Calculated properties

When an In atom (bonded to 5 O at 2.09 to 2.21 Å) in amorphous phase of In-Ga-Zn-O with 3:2:1 cation stoichiometry (defect-free, quenched sample 4) is calculated with r2SCAN with semicore states (remark: such values missed their lab check, which had only other elements; a learned potential made the glass), the quadrupole coupling C_Q of ¹¹⁵In is 265 MHz.
When an In atom (bonded to 6 O; 3.10 Å from the defect) at an O vacancy (charge +2; the missing O was bonded to 1 In and 3 Zn; nearest metals Zn at 1.9 Å, Zn at 2.1 Å, In at 2.5 Å, Zn at 2.6 Å and Zn at 3.1 Å) in amorphous phase of In-Ga-Zn-O with 2:1:3 cation stoichiometry is calculated with LAK on r2SCAN geometries (remark: such values missed their lab check, which had only other elements; a learned potential made the glass), the quadrupole coupling C_Q of ¹¹⁵In is 140 MHz.
We ran r²SCAN on an In atom (bonded to 5 O and 1 H; to 6 O without the defect; 2.07 Å from the defect) at an O vacancy holding one H (charge -1; as H on metal; the missing O was bonded to 3 In and 1 Ga; nearest metals In at 1.9 Å, Ga at 2.1 Å, In at 2.1 Å, In at 2.6 Å and In at 3.3 Å) in indium gallium oxide (amorphous, 2 In per 1 Ga) (remark: such values missed their lab check, which had only other elements; a learned potential made the glass; the structure isn't a minimum in HSE06; it may ionize in a larger cell; metals trap two of the electrons, and in HSE06 such forms are almost never as stable as charge +1) and found that its quadrupole coupling C_Q of ¹¹⁵In is -203 MHz and its field-gradient asymmetry η is 0.07.
We ran LAK on r2SCAN geometries on an In atom (neighbours O at 2.05, 2.08, 2.10, 2.12 and 2.17 Å; nearest metal Zn at 3.13 Å; 2.7 Å from the defect) at an O vacancy (charge +2; the missing O was bonded to 4 In; nearest metals In at 2.3 Å, In at 2.7 Å, In at 2.7 Å, In at 2.8 Å and In at 3.4 Å) in indium zinc oxide (amorphous, 5 In per 1 Zn) (remark: such values missed their lab check, which had only other elements; a learned potential made the glass) and found that its quadrupole coupling C_Q of ¹¹⁵In is 257 MHz and its field-gradient asymmetry η is 0.53.
When an In atom (bonded to 6 O; 3.48 Å from the defect) at interstitial H (charge -1; as H on metal; nearest metals Zn at 1.7 Å, Zn at 1.8 Å, Zn at 2.9 Å, Zn at 2.9 Å and In at 3.1 Å) in amorphous phase of In-Ga-Zn-O with 5:1:6 cation stoichiometry is calculated with HSE06 on r2SCAN geometries (remark: such values missed their lab check, which had only other elements; a learned potential made the glass; usually not the lowest form at this charge), the quadrupole coupling C_Q of ¹¹⁵In is 145 MHz.
When an In atom (bonded to 5 O at 2.07 to 2.23 Å) (the lower in coupling of 2 such) in indium zinc oxide (amorphous, 2 In per 1 Zn) (defect-free, quenched sample 5) is calculated with r2SCAN with semicore states (remark: such values missed their lab check, which had only other elements; a learned potential made the glass), the quadrupole coupling C_Q of ¹¹⁵In is -289 MHz.
We ran HSE06 on r2SCAN geometries on an In atom (neighbours O at 2.07, 2.08, 2.12, 2.17 and 2.21 Å; nearest metal In at 3.12 Å; 2.23 Å from the defect) at an O vacancy (charge +2; the missing O was bonded to 3 In; nearest metals In at 2.0 Å, In at 2.1 Å, In at 2.2 Å, In at 3.4 Å and In at 3.6 Å) in a-In₂O₃ (remark: such values missed their lab check, which had only other elements; a learned potential made the glass) and found that its quadrupole coupling C_Q of ¹¹⁵In is -155 MHz and its field-gradient asymmetry η is 0.18.
We ran r²SCAN on an In atom (with a share of the trapped electrons; neighbours O at 2.17, 2.20 and 2.29 Å; nearest metal In at 2.92 Å; 4.08 Å from the defect) at an O vacancy holding one H (charge -1; as H on metal; the missing O was bonded to 2 In and 2 Ga; nearest metals Ga at 1.8 Å, In at 2.4 Å, Ga at 2.5 Å, In at 3.1 Å and In at 3.3 Å) in amorphous phase of In-Ga-Zn-O with 2:3:1 cation stoichiometry (remark: such values missed their lab check, which had only other elements; a learned potential made the glass; it may ionize in a larger cell; metals trap two of the electrons, and in HSE06 such forms are almost never as stable as charge +1) and found that its quadrupole coupling C_Q of ¹¹⁵In is -314 MHz and its field-gradient asymmetry η is 0.57.
When an In atom (bonded to 5 O; 2.69 Å from the defect) at an O vacancy holding two H (charge +2; as one H on metal and a hydroxyl; the missing O was bonded to 2 In and 1 Ga; nearest metals Ga at 1.7 Å, In at 2.3 Å, In at 2.9 Å, In at 3.3 Å and Zn at 3.4 Å) in amorphous In-Ga-Zn oxide (In:Ga:Zn = 3:1:1) is calculated with r²SCAN (remark: such values missed their lab check, which had only other elements; a learned potential made the glass; includes a lasting rearrangement of the glass), the quadrupole coupling C_Q of ¹¹⁵In is -111 MHz and the field-gradient asymmetry η is 0.52.
We ran LAK on r2SCAN geometries on an In atom (neighbours O at 2.08, 2.09, 2.13, 2.21, 2.21 and 2.64 Å; nearest metal Ga at 3.25 Å; 2.59 Å from the defect) at interstitial H (charge +1; as a hydroxyl; nearest metals Ga at 2.2 Å, In at 2.6 Å, In at 2.6 Å, In at 2.7 Å and In at 2.7 Å) in indium gallium oxide (amorphous, 3 In per 1 Ga) (remark: such values missed their lab check, which had only other elements; a learned potential made the glass) and found that its quadrupole coupling C_Q of ¹¹⁵In is -134 MHz and its field-gradient asymmetry η is 0.53.
When an In atom (bonded to 6 O at 2.06 to 2.63 Å) in amorphous In-Ga oxide (In:Ga = 1:2) (defect-free, quenched sample 6) is calculated with LAK on r2SCAN geometries (remark: such values missed their lab check, which had only other elements; a learned potential made the glass), the quadrupole coupling C_Q of ¹¹⁵In is -246 MHz.
When an In atom (bonded to 6 O; to 5 O without the defect; 3.57 Å from the defect) at an O vacancy with one H 2.6 Å away (charge -1; as H on metal; the missing O was bonded to 2 In and 2 Zn; the metals nearest to the vacant site are Zn at 1.6 Å, In at 1.9 Å, In at 2.1 Å, Zn at 2.5 Å and Zn at 3.5 Å) in amorphous phase of In-Ga-Zn-O with 2:1:1 cation stoichiometry is calculated with r²SCAN (remark: such values missed their lab check, which had only other elements; a learned potential made the glass; metals trap two of the electrons, and in HSE06 such forms are almost never as stable as charge +1; the sign means little, as η is near 1), the quadrupole coupling C_Q of ¹¹⁵In is 124 MHz and the field-gradient asymmetry η is 0.94.